crystal; case; functional; remark; result
antipolar orthorhombic (Pbca) HfO2 co-doped with 12.5 cat.% Sc and 12.5 cat.% Nb; zero stress, one Hf24Sc4Nb4O64 special quasirandom structure (SQS); r2SCAN+rVV10; not checked against measurements; "shortest lattice parameter of the pseudocubic cell 4.966 angstrom; length of the middle pseudocubic axis 5.031 angstrom; length of the longest pseudocubic cell edge 5.199 angstrom"
monoclinic HfO2; lanthanum at the hafnium position, charge +1, spin 1, about C1 symmetry, nucleus: La with 7 O at 2.31 to 2.42 Å, part of the defect, 2.34 Å from the atom with the most spin; HSE; "a lower, rearranged state exists; the isotropic part lacks core polarization"; "A_iso(¹³⁹La) 93.9 MHz; anisotropic ¹³⁹La hyperfine coupling constant b (A∥ = a + 2b) -17.2 MHz"
4H-SiC (space group P6₃mc) with 1.56% of the C atoms replaced by Sb (7.6×10²⁰ cm⁻³); periodic supercell, dopant charge state q = 0, h site next to 4 Si, undoped r2SCAN cell parameters, site point group 3m, SOC not included; r²SCAN; "not checked against measurements; another form is close in energy, and other methods may prefer it"; free-electron density normalized to the dopant density (n/N_dop) 1
the aqueous oxidation of the Ge-Si bond of Ge(GeH3)(SiH3)(OH)-SiH3 (a cluster model of SiGe) by H2O2; 3 further explicit waters, etchant at 1 mol/L, multistep oxidation; r2SCAN-D4/SMD//B3LYP-D4; "this method missed its lab check; no saddle was found, so a constrained structure stands in for it"; ΔG(isolated reactants → transition state 2) for cleavage of the Ge–Si bond at 25 °C 56.4 kJ/mol